DFT results

With r²SCAN+rVV10, we obtain for La$_{2}$Te$_{2}$S (Cmc2$_{1}$) a total magnetic moment per atom of 0.00 μB/atom.
Calculations on a Hf$_{3}$TiN(001) slab (C2/m) with r²SCAN yield a surface energy σ of 1.90 J/m^2.
Calculations on the point defect Sb$_\text{Te}$ in ordered Mg$_{0.25}$Cd$_{0.75}$Te (P-43m) with r²SCAN+rVV10, against HSE06's band edges yield an acceptor level position above E$_{v}$ of 0.66 eV, a depth of the deepest CTL from the closest band edge of 0.66 eV, a defect emission peak energy of 0.98 eV and a classical capture barrier height in the configuration coordinate diagram of 0.66 eV.
With r²SCAN+rVV10, we obtain for Zr$_{5}$Sn$_{3}$O (P6$_{3}$/mcm) an elongation of the Wulff shape of 1, an equilibrium morphology flatness of 1.16, a largest {hkl} Wulff area fraction of 38 %, a Wulff-shape surface energy Σγ_hkl A$_{hkl}$/ΣA_hkl of 1.74 J/m^2, a formation energy ΔE$_{f}$ for a 5 nm crystallite of -0.932 eV/atom and an equilibrium crystal shape (ECS) sphericity Ψ of 0.97.
With the study of a defect (r²SCAN+rVV10, against HSE06's band edges), we obtain for interstitial Li in SrCaMgP2 (Cmc21) a mid-gap defect formation energy in the most favourable chemical-potential limit of -0.11 eV and a formation energy of the interstitial with the Fermi level at midgap, referenced to the pure element of -0.48 eV.
Calculations on Ni$_{2}$TiSi (Fm-3m) with r²SCAN yield a volume per atom of 11.8 Å3/atom.
Calculations on the point defect B$_\text{i}$ in Co$_{2}$AlSi$_{2}$ (P-3m1) with r²SCAN yield a B-induced change in net cell magnetic moment (one atom added) of 0.00 Bohr magnetons.
With r²SCAN, we obtain for Mg2MnWO6 (P21/c, monoclinic) a rigidity modulus of 71 GPa and a Young modulus of 183 GPa.